trigonal CrKO6Os (P312)
functional: TM
net magnetic moment μ: 0.3 μ_B/atom

monoclinic Cl6KNaPu (Cm)
functional: DFT (r2SCAN)
net magnetic moment μ: 0.4 μ_B/atom

cubic perovskite barium nickel trioxide, in the unit cell of SrNiO3
functional: DFT (PBEsol)
remark: doubtful
net magnetic moment μ: 0.2 μ_B/atom

monoclinic Br5Li2Ni (Cm), -0.8% (010) biaxial strain
functional: HSE12
net magnetic moment μ: 0.0 μ_B/atom

monoclinic Mn2NbTe6 (C2/m), +1.6% (010) biaxial strain
functional: rVV10
net magnetic moment μ: 0.5 μ_B/atom

triclinic MnNaO5P (P-1)
functional: DFT (PBEsol)
net magnetic moment μ: 0.0 μ_B/atom

trigonal Ir3Ni2Pt (P3m1)
functional: DFT (PBEsol)
net magnetic moment μ: 0.3 μ_B/atom

CoPd (Pmma)
functional: rMS-RPBEl
net magnetic moment μ: 1.2 μ_B/atom
experimental value: CoPd (phase not stated): saturation moment per atom = 1.16 μB

tetragonal ErGa5Ni (P4/mmm)
functional: DFT (r2SCAN)
net magnetic moment μ: 0.4 μ_B/atom

hexagonal Co7Mn (P-6m2)
functional: MS-PBEl
net magnetic moment μ: 1.8 μ_B/atom

monoclinic Ag2Au6Mn (C2/m), +2.4% biaxial strain in (100), no Poisson relaxation
functional: DFT (PBEsol)
net magnetic moment μ: 0.5 μ_B/atom

tetragonal Eu4GeSTe4 (I4mm)
functional: hybrid DFT (HSE06)
net magnetic moment μ: 2.8 μ_B/atom

Fe5Pt4Ni4 (I4/m)
functional: DFT (r2SCAN)
net magnetic moment μ: 1.5 μ_B/atom

Ti3Ru4Ni2Al3 (P-3m1)
functional: TM
net magnetic moment μ: 0.1 μ_B/atom

tetragonal Co2Ga4Sc (I4/mmm), under 8 GPa pressure
functional: DFT (r2SCAN)
net magnetic moment μ: 0.1 μ_B/atom

hexagonal CuScTi (P-62m)
functional: r²SCAN+rVV10
net magnetic moment μ: 0.4 μ_B/atom